First-principles data

Formula  Space group  Theory  Formation energy [eV/atom]
ThCuPO  No. 129  MACE-MPA-0 (machine-learned potential)  -2.07